Calculated properties

formula; case; method; remark; result
gaseous In(tBu)3; name: tris(tert-butyl)indium; G0W0@ωB97X-D3(BJ)//ωB97X-D3(BJ); not checked against measurements; "BE of occupied level 14 (levels counted from the highest, degeneracies grouped) 23.3 eV; BE of occupied level 15 (levels counted from the highest, degeneracies grouped) 24.9 eV"
gaseous SnCp(OH); name: (cyclopentadienyl)(hydroxo)tin; G0W0@ωB97X-D3(BJ)//ωB97X-D3(BJ); not checked against measurements; BE of occupied level 14 (levels counted from the highest, degeneracies grouped) 29.3 eV